Computed values

According to ωB97X-D3(BJ), the reactant complex for gas-phase abstraction from ScCl3 by SiH3 to give ScCl2 and SiH3Cl (doublet state) has a ΔS with respect to the free reactants at 298 K and 1 bar of -106.6 J/(mol K), a length of the additional Sc-Si bond between the two reactants of 2.87 Å, a Mayer bond order of the extra scandium–silicon bond connecting the two reactant fragments of 0.41, a net Hirshfeld charge on the first reactant moiety of -0.21 e and a summed atomic spin populations Σρ_spin of the reactant 1 fragment of 0.35.
At the RPBE//r2SCAN+rVV10 level, the reaction NH3(g) → NH2* + H* (dissociative adsorption) at two top atoms that surface each other across a trough (bare Si and bare Si) on otherwise H-covered Si(110) (1.25 nm² cell) (remark: r2SCAN+rVV10 missed its lab check on barriers) shows an activation energy from the adsorbed state of 0.17 eV, an energy of the transition state above the separated reactants of -1.00 eV and a barrier for the reverse reaction of 0.96 eV.
At the rev-vdW-DF2 level, the reaction Si(CH3)(OC(CH3)(CHC(CH3)(O)))* → acac* + SiCH3* on Cu(111) (acac: acetylacetonate) (remark: this method missed its lab check) shows an energy barrier for the surface reaction from the adsorbed initial state of 0.72 eV.
At the HSE06 level, t-phase HfO2 (P42/nmc) with 6.25% Sr (cation-site basis) and 3.12% compensating O vacancies (O-site basis) (0 GPa, Hf30Sr2O62 quasirandom supercell, single configuration) (remark: not checked against measurements; the tetragonal cell is distorted, and is tetragonal only on average) shows a minimum pseudocubic lattice parameter of 5.103 Å, a second-longest pseudocubic lattice parameter of 5.121 Å and a pseudocubic long-axis length of 5.170 Å.
According to r2SCAN ΔSCF, the metal atom (of those within 4 Å) whose 1s level changes most at an O vacancy (charge +2) in amorphous In-Zn-O with In:Zn = 1:2 (remark: not checked against measurements; a learned potential made the glass; without the cell's charged background, about 0.2 eV higher per unit of positive charge; some sites include a lasting rearrangement of the glass) has an average Zn 2p binding energy shift for 4 sites occupied by Zn, with respect to the Zn average in the defect-free film of 0.77 eV, a lowest Zn 2p binding energy shift among 4 Zn sites with respect to the Zn average in the defect-free film of 0.59 eV and a Zn 2p core-level shift (CLS) from the mean Zn 2p BE of the defect-free film, maximum across the 4 sites that are Zn of 1.12 eV.
At the B3LYP-D4/C-PCM level, the first transition state in the aqueous cleavage of the Ge-Ge bond of GeH(OH)2-GeH3 (a cluster model of germanium) by water (3 further explicit waters, in pure water, direct path with no adduct; at this point: Ge-O forms, Ge-Ge breaks and H transfer) shows a length of the Ge–Ge bond to the leaving group of 3.370 Å, an abs(ν_imag) of 112 1/cm, a length of the forming Ge–O bond of 1.823 Å and a ∠(incoming group···central atom–leaving group) of 171 deg.
According to PBEsol, Pbcn-ZrO2 containing 12.5 at.% Sc (cation basis) and 6.25 at.% F (anion basis) (0 GPa, Zr28Sc4O60F4 quasirandom supercell, single configuration) (remark: not checked against measurements) has a minimum pseudocubic lattice parameter of 4.972 Å, a second-longest pseudocubic lattice parameter of 5.208 Å and a pseudocubic long-axis length of 5.680 Å.
According to r2SCAN+rVV10//rev-vdW-DF2, N2 adsorbed on Ru(0001) precovered with 11.8 O per nm² (1.02 nm² cell) (remark: the same calculation in rev-vdW-DF2 missed its lab check on clean surfaces) has an E_ad (negative = bound) of -0.41 eV and a change in adsorption energy relative to the clean surface (positive = weaker binding) of 0.44 eV.
At the r2SCAN-D4//ωB97X-D3(BJ) level, the gas-phase dissociative ionization e⁻ + TaH3 → TaH2 + H⁺ + 2 e⁻ (remark: not checked against measurements; a ground state's spin is unsure) shows a thermodynamic energy threshold E_thr at 0 K of 16.72 eV.
At the rev-vdW-DF2 with HSE06 band edges level, a P(S) center in 1T-HfS2 (μ_i = μ_i(pure element) for every species) (remark: not checked against measurements) shows an E_form (E_F at midgap) of 2.37 eV and a q minimizing the formation energy E_f(q) at E_F = E_g/2 above the VBM of -1 e.
At the optB88-vdW//rev-vdW-DF2 level, splitting of chemisorbed CH4 into adsorbed CH3 and a hydrogen adatom on Al-terminated Al3Ta(110) (remark: not checked against measurements) shows a reaction energy with each species adsorbed separately of 0.49 eV.
According to RPBE on rescaled r2SCAN geometries, a freestanding 0.95-nm-thick (111)-oriented thin film of Au (Fm-3m) (4 monolayers) (remark: this method missed its lab check on elements' work functions) has a work function Φ of 5.01 eV.
According to B2GP-PLYP-D3(BJ)//ωB97X-D3(BJ), the gas-phase dissociative electron attachment e⁻ + InH(NEtMe) → In(NEtMe) + H⁻ (remark: not checked against measurements) has a thermodynamic energy threshold E_thr at 0 K of 0.40 eV.
According to LAK on r2SCAN geometries, an In atom (bonded to 5 O at 2.07 to 2.22 Å) (the higher in coupling of 2 such) in amorphous In-Ga-Zn-O (In:Ga:Zn = 3:1:1) (melt-quench model no. 2, without defects) (remark: such values missed their lab check, which had only other elements; a learned potential made the glass) has a ¹¹⁵In quadrupole coupling C_Q (eQV_zz/h) of 196 MHz.
According to r2SCAN+rVV10, a surface Ir atom (bonded to 9 Ir, and to Cl and Mo of the adsorbate; 0.1 Å above the adsorbate-free surface's top heavy atom) beside intact adsorbed MoOCl4 on bare Ir(111) surface (coverage 0.98 × 10¹⁴ cm⁻²) (remark: partly dissociated, with a bond stretched by over 18%; at best metastable, as a reacted form is lower) has a shortest Ir–Ir bond of 2.69 Å, a d_max(Ir–Ir) of 2.80 Å, a distance from surface Ir to the bonded Cl atom of the adsorbate of 2.39 Å and a distance from surface Ir to the bonded Mo atom of the adsorbate of 2.91 Å.
At the ωB97X-D3(BJ) level, the post-reaction complex for the gas-phase ligand metathesis HfF4 + Al(CH3)2Cl → HfClF3 + Al(CH3)2F (singlet state) shows a ΔS with respect to the free reactants at 298 K and 1 bar of -162.6 J/(mol K), a length of the additional F-Al bond between the two reactants of 1.84 Å, a Mayer bond order of the extra fluorine–aluminum bond connecting the two reactant fragments of 0.54 and a net Hirshfeld charge on the first reactant moiety of -0.02 e.
At the ωB97M-V/SMD//B3LYP-D4 level, the reaction between H3PO4 and SiF2(OH)(OSiH3) in aqueous solution giving SiF2(OH)(OP(O)(OH)2) and SiH3(OH) (pure water as a continuum only, non-dissociated solutes at 1 mol/L) (remark: checked against only a few measurements) shows a ΔG of reaction (25 °C) of 23.0 kJ mol⁻¹ and an electronic reaction energy ΔE of 20.0 kJ mol⁻¹.
At the PBEsol level, cation-deficient wurtzite GaN with 6.25% of cation sites vacant to compensate Hf on 18.8% of cation sites (0 GPa, Ga36Hf9N48 quasirandom supercell, single configuration) (remark: not checked against measurements) shows a stiffened longitudinal acoustic velocity along c of 5.53 km/s.
At the PBEsol level, Lu6 Ni2 Sn1 (Immm) (structure optimized with r2SCAN, axes chosen so that c > b > a) shows a ballistic conductance per unit area across the (111) plane of 0.202 ×10¹⁵ S/m².
According to r2SCAN+rVV10, AlMe2(OiPr) adsorbed on bare Pt(111) (coverage 0.94 per nm², intact) (remark: partly dissociated, with a bond stretched by over 18%) has a shortest adsorbate–surface Al–Pt distance of 2.37 Å, a shortest adsorbate–surface C–Pt distance of 2.12 Å, a maximum change in Al–C bond length upon adsorption of 0.427 Å, a maximum change in C–O bond length upon adsorption of 0.015 Å and a maximum change in C–H bond length upon adsorption of 0.015 Å.
At the r2SCAN on HSE06 geometries level, Ge on Si's site next to interstitial H in β-Si3N4 (P63/m) (charge 0, spin 1/2, about Cs symmetry, nucleus: Si with 4 N at 1.71 to 1.77 Å, 2.77 Å from the atom with the most spin, mean of 2 alike) (remark: this charge is never the stable one) shows a spin-up minus spin-down electron count in the atom's Voronoi cell of 0.002 electrons.
According to PBE0-D3(BJ)//ωB97X-D3(BJ), the electron-induced loss of a singly charged chlorine cation from gas-phase NHCl leaving neutral NH and 2 free electrons (remark: not checked against measurements) has a thermodynamic energy threshold E_thr at 0 K of 15.72 eV.
At the scalar-relativistic ωB97M-V level, an isolated pair of neutral Ni and Rb atoms (lowest electronic state found, relative to the separate atoms) (remark: not checked against measurements) shows an interatomic potential energy U(r) at r = 1.2 Å of 40.84 eV, an interatomic potential energy U(r) at r = 1.3 Å of 25.42 eV, an interatomic potential energy U(r) at r = 1.4 Å of 15.65 eV, an interatomic potential energy U(r) at r = 1.5 Å of 9.522 eV, an interatomic potential energy U(r) at r = 1.6 Å of 5.729 eV and an interatomic potential energy U(r) at r = 1.8 Å of 2.071 eV.
At the r2SCAN level, F_O in amorphous In-Ga-Zn-O (In:Ga:Zn = 10:1:1) (O site initially coordinated by four In (2.11, 2.18, 2.20, 2.44 Å), Fermi level at the CBM, chemical potentials from ½F2 and ½O2) (remark: a learned potential made the glass; not checked against measurements; one site in one model) shows a defect formation energy, q = +1 of -1.84 eV.